1. WNb₃ intermetallic (space group Pmmm, orthorhombic), under -0.8% of biaxial strain in the (100) plane ({110} on the underlying cubic axes): r²SCAN DOS within ~0.4 eV of EF 0.985 states/eV per atom
2. CoNiSi4 (space group Imma), neutral Si vacancy (next to 1 Co and 3 Ni), 24-atom cell: LDA DOS within ~0.4 eV of EF 0.332 states/eV per atom
3. Ni2Zn3Si (space group Fd-3m), neutral Ni vacancy, 24-atom cell: PBE (remark: doubtful) DOS within ~0.4 eV of EF 0.322 states/eV per atom
4. lanthanum silver antimonide (LaAgSb₂) (space group P4/nmm, tetragonal), neutral missing Ag atom, 32-atom cell: r²SCAN (remark: doubtful) DOS within ~0.4 eV of EF 0.337 states/eV per atom
5. cesium barium antimonide (CsBaSb₄) (space group Pm, monoclinic), neutral B in an interstitial position, 36-atom cell: LDA DOS within ~0.4 eV of EF 0.342 states/eV per atom
6. TiTaCo₃Al₃ intermetallic (space group P-4m2, tetragonal), neutral Ti-on-Al antisite (next to 4 Al, 4 Co and 4 Ta), 32-atom cell: PBEsol DOS within ~0.4 eV of EF 1.023 states/eV per atom, spin polarisation near the Fermi level -4.73 %
7. TaMoSe₃Te (space group P3m1, trigonal), P replacing Se (site 1 of 3), 1 in 12: rev-vdW-DF2 DOS within ~0.4 eV of EF 0.428 states/eV per atom
8. CSi₇ (space group P1, triclinic), neutral missing Si atom (site 6 of 7), under -0.75% of biaxial strain in the (001) plane (on the ordered crystal's own axes), 32-atom cell: LDA DOS within ~0.4 eV of EF 0.214 states/eV per atom
9. Zr₃CN₂ (space group P6₃22, hexagonal): PBEsol DOS within ~0.4 eV of EF 0.310 states/eV per atom, Hill-averaged shear modulus GH 156.8 GPa, aggregate Young's modulus Y (VRH) 389.5 GPa, maximum zone-centre vibrational frequency of the computational cell 683.7 1/cm, mixing energy relative to ZrN and ZrC in the P63/mmc structure 9.994 meV atom⁻¹
10. NbW2MoS8 (space group P3m1): TPSS (remark: doubtful) DOS within ~0.4 eV of EF 0.187 states/eV per atom
11. Pt₂S₂SeTe (space group P3m1, trigonal), P replacing Se, 1 in 4: r²SCAN+rVV10 DOS within ~0.4 eV of EF 0.200 states/eV per atom
12. vanadium tantalum niobium carbide (VTaNbC₃) (space group P-1, triclinic), neutral missing C atom (next to 2 Nb, 1 Ta and 3 V), 24-atom cell: PBEsol DOS within ~0.4 eV of EF 0.410 states/eV per atom
13. PdIn intermetallic (space group P4/mmm, tetragonal), under +1% of biaxial strain in the (001) plane: PBEsol DOS within ~0.4 eV of EF 0.362 states/eV per atom
14. iron(II) aluminate (FeAl₂O₄) (space group Fd-3m, cubic), neutral missing Al atom, 28-atom cell: PBEsol DOS within ~0.4 eV of EF 0.205 states/eV per atom, net spin magnetisation per cell 0.000 μB, maximum local spin moment 3.445 μB
15. Ta₄MoWC₂N₄ (space group Cm, monoclinic): PBEsol DOS within ~0.4 eV of EF 0.124 states/eV per atom, mixing energy relative to Ta₂WCN₂ and Ta₂MoCN₂ in the Amm2 structure -0.371 meV atom⁻¹
16. hafnium zirconium nitride (Hf₄ZrN₅) (space group I4/mmm, tetragonal): LAK DOS within ~0.4 eV of EF 0.291 states/eV per atom
17. tantalum niobium carbide (Ta₂Nb₄C₃) (space group Cm, monoclinic), Sn replacing Ta (site 2 of 2), 1 in 6: LDA DOS within ~0.4 eV of EF 0.415 states/eV per atom
18. InGeSbTe₄ (space group R3m, rhombohedral): r²SCAN+rVV10 DOS within ~0.4 eV of EF 0.261 states/eV per atom
19. KCd₁₃ intermetallic (space group Fm-3c, cubic): PBE (remark: doubtful: the k-mesh, or the interpolation on it, may be too coarse) DOS within ~0.4 eV of EF 0.232 states/eV per atom
20. Nb2Ru3Co3 (space group P-4m2), Au substituting for Ru (next to 4 Co, 4 Nb and 4 Ru), 16.7% Au: r²SCAN DOS within ~0.4 eV of EF 0.907 states/eV per atom
21. iridium platinum nickel silicide (IrPtNi₂Si₄) (space group Pm, monoclinic), under -1% of biaxial strain in the (100) plane (on the ordered crystal's own axes): PBE DOS within ~0.4 eV of EF 0.270 states/eV per atom
22. hafnium zirconium aluminum nitride (Hf₃Zr₃Al₂N₂) (space group Amm2, orthorhombic), Ga replacing Al (site 1 of 2), 25% Ga: PBEsol DOS within ~0.4 eV of EF 0.540 states/eV per atom
23. indium lithium oxide (InLiO) (space group P4/mmm, tetragonal): LDA DOS within ~0.4 eV of EF 0.165 states/eV per atom
24. Sn₂S₂SeTe (space group P3m1, trigonal), neutral S-on-Sn antisite (next to 3 Se and 3 Te), under -0.75% of biaxial strain in the (0001) plane (on the ordered crystal's own axes), 24-atom cell: PBE+D3(BJ) DOS within ~0.4 eV of EF 0.239 states/eV per atom